Calculated properties

Q: What does RPBE on r2SCAN geometries give for vacancy-mediated migration of rhodium in NbSi$_2$ (P6$_2$22) (on the Nb sublattice, in a pair with one Nb vacancy) (remark: not checked against measurements; an upper bound; activation energies built on it missed their lab check)?
A: The E$_m$ along [001] is 4.66 eV, the upper-bound activation energy for migration in three dimensions is 4.80 eV and the E$_{saddle}$,max (solute hops) − E$_{min}$ (solute–vacancy pair) is 3.74 eV.

Q: What does r2SCAN+rVV10 give for the reaction Hf-O + NH3 → Hf-NH2 + H-O of one molecule with one Hf-O bond in amorphous phase of HfAl$_2$O$_5$ (at a typical 2 Å Hf–O bond (attacked Hf with CN = 7 to O, leaving O bound to 1 Al + 2 Hf, angles 103° and 121° to the bond), final state) (remark: a learned potential made the glass; other bonds change too; the attacked bond doesn't fully break)?
A: The Bader charge on the attacked Hf atom is 2.61 e, the Bader charge of the leaving oxygen is -1.43 e, the Bader charge on the N atom of the molecule is -1.51 e and the transferred-H Bader charge is 0.64 e.

Task: estimate the r2SCAN result for a Ga atom (bonded to 5 O; 3.46 Å from the defect) at interstitial H (charge -1; as H on metal; nearest metals In at 1.8 Å, In at 2.0 Å, Ga at 3.2 Å, Zn at 3.3 Å and Ga at 3.5 Å) in amorphous In-Ga-Zn oxide (In:Ga:Zn = 3:1:1) (remark: such values missed their lab check; a learned potential made the glass; usually not the lowest form at this charge; the sign means little, as η is near 1).
Answer: nuclear quadrupole coupling constant C_Q of ⁷¹Ga -13.4 MHz and asymmetry parameter η of the electric field gradient tensor 0.97

Q: What does optB88-vdW//rev-vdW-DF2 give for the reaction C2H6* → 2 CH3* on Sc/Si-terminated ScSi(010) (axes c < a < b) (remark: not checked against measurements)?
A: The energy of reaction with all species adsorbed separately is -0.15 eV.

Task: estimate the r2SCAN result for vacancy-type Frank partial with interstitial W at its core, in Si (Fd$\bar{3}$m) (Burgers vector 1/3⟨111⟩, line along ⟨110⟩, fault plane (111), core structure: 5/7 ring, with every atom fourfold, one defect per 15.4 Å of line).
Answer: shortest interatomic distance to W at the core in charge state 0 2.31 Å, Löwdin charge on W at the dislocation core in charge state 0 0.16 e, distance of the lowest-energy site from the dislocation core centre, charge state 0 0.8 Å and ΔV/V (Voronoi) of its most favorable site in the clean core (q = 0) 0.5 %

Q: What does CCSD(T)//ωB97X-D3(BJ) give for the gas-phase dissociative electron attachment e⁻ + P(NCO)3 → P(NCO)2 + NCO⁻ (remark: not checked against measurements)?
A: The thermochemical onset at 0 K is 0.10 eV.

Q: What does optB88-vdW//rev-vdW-DF2 give for the reaction Hf(CH3O)(MeCp)* → Hf(CH3O)* + (MeCp)* on Si-terminated HfSi(210) (axes b < c < a) (remark: this method puts whole depositions too far uphill)?
A: The energy of reaction with all species adsorbed separately is 1.53 eV.

Q: What does harmonic transition-state theory on rev-vdW-DF2 give for the reaction Ru(C6H6)(tmm)* → Ru(cyclo[CCHCHCHCHCH])(tmm)* + H* on Ru(0001) precovered with 10.1 O per nm² (1.59 nm² cell, tmm: trimethylenemethane) (remark: this method missed its lab check on clean surfaces' barriers; may be too fast, as any rise to the separated fragments isn't counted)?
A: The log10 of the rate constant of the forward reaction in s⁻¹ at 200 °C is 4.5, the log10 of the rate constant of the forward reaction in s⁻¹ at 300 °C is 6.0 and the log10 of the rate constant of the forward reaction in s⁻¹ at 400 °C is 7.1.

Task: estimate the B3LYP-D4/C-PCM result for the 2nd intermediate in Si-Ge cleavage with OH⁻(aq) as the etching species and the SiH$_2$(GeH$_3$)-GeH$_3$ cluster standing in for SiGe (1 further explicit water, etchant at 1 mol/L, associative path; at this point: with the bond broken and a new group on the center).
Answer: Si–Ge distance to the leaving group 4.098 Å, Si-O bond length (entering group) 1.657 Å and new bond–leaving group bond angle 89 deg

Task: estimate the HSE06 result for a defect pair of aluminum-site zirconium and oxygen-site fluorine in sapphire (Al$_2$O$_3$) (charge +1, spin 1/2, about C1 symmetry, nucleus: Al with 6 O at 1.83 to 1.98 Å, 3.56 Å from the atom with the most spin) (remark: the isotropic part lacks core polarization).
Answer: ²⁷Al Fermi contact coupling A$_{iso}$ 12.6 MHz and b(²⁷Al) = (A$_∥$ − A$_{iso}$)/2 0.93 MHz

Task: estimate the HSE06 on r2SCAN+rVV10 geometries result for tetragonal (P42/nmc) HfO2 with Sr on 6.25% of the cation sites and compensating vacancies on 3.12% of the O sites (clamped to the polar phase's (111) plane at 0% biaxial strain, in its own lowest orientation, one quasi-random Hf30Sr2O62 cell) (remark: the same calculation in r2SCAN+rVV10 missed its lab check; the tetragonal cell is distorted, and is tetragonal only on average).
Answer: film energy relative to the polar orthorhombic phase (Pca2_1) film -20.8 meV per formula unit

Task: estimate the r2SCAN-D4/SMD//B3LYP-D4 result for the aqueous cleavage of the Si-H bond of SiH(NH2)2-H (a cluster model of hydrogen-rich nitride or polysilazane) by water (associative pathway in pure water, 3 extra explicit H2O) (remark: this method missed its lab check; in ωB97M-V/SMD it lies below a neighboring minimum, so is no barrier from that side).
Answer: ΔG(TS2, 2 H transfers) vs. separated reactants at 25 °C 28.8 kJ mol⁻¹

Task: estimate the HSE06 on r2SCAN geometries result for an O atom (bonded to 1 Ga and 2 Zn; 3.98 Å from the defect) at an O vacancy (charge 0; the missing O was bonded to 2 Ga and 1 Zn; nearest metals Ga at 1.5 Å, Ga at 1.6 Å, Zn at 1.9 Å, Ga at 3.5 Å and Zn at 3.5 Å) in amorphous In-Ga-Zn oxide (In:Ga:Zn = 1:3:2) (remark: such values missed their lab check; a learned potential made the glass).
Answer: ¹⁷O QCC (C_Q) -3.11 MHz

Q: What does DD-PBE0 on HSE06 geometries give for silicon-site manganese in sinoite (Si$_2$N$_2$O) (charge -1, spin 2, about C1 symmetry, nucleus: Si with 1 O at 1.64 Å and 3 N at 1.68 to 1.74 Å, 3.0 Å from the atom with the most spin) (remark: the isotropic part lacks core polarization)?
A: The ²⁹Si isotropic hyperfine coupling constant is -3.62 MHz and the axial spin-dipolar term b of the ²⁹Si A-tensor (A∥ = a$_{iso}$ + 2b) is -0.61 MHz.

Q: What does PBEsol ΔSCF on HSE06 geometries give for an O atom (bonded to 3 Hf at 1.96 to 2.07 Å; 1.5 Å from the defect's centre; 2.2 Å into the amorphous HfO2 from the SiO2/HfO2 interface nearest the channel's upper face) at an O vacancy (charge +2; 1.6 Å into the amorphous HfO2 from the SiO2/HfO2 interface nearest the channel's upper face) in a stack of HfO2/SiO2 on Si(001) (remark: atoms' shifts narrowly missed their lab check; one small model of the interface; includes a wider rearrangement of the stack; atoms move off their sites; the defect has rebonded away from its first site; a final state kept from drawing electrons into an empty level; without the defect, a final state kept from drawing electrons into an empty level)?
A: The ΔE$_B$^final(O 1s), screening term only, vs. the same atom without the defect is 0.19 eV.

Task: estimate the RPBE//rev-vdW-DF2 result for Hf(NH2)CpCl adsorbed on Hf/N-terminated HfN(100) (remark: the same calculation in rev-vdW-DF2 missed its lab check).
Answer: formation energy E$_f$ with respect to solid hafnium and gaseous CH$_4$, HCl, NH$_3$ and H$_2$ 2.58 eV